DFT results

Compound  Symmetry  Functional  Calculated VBM–CBM gap [eV]
Mg₃Bi₆Te₂Br₈  P-1, triclinic  HSE  1.28
Al₂Ba₃Ge₃  Cmcm, orthorhombic  r²SCAN  0.00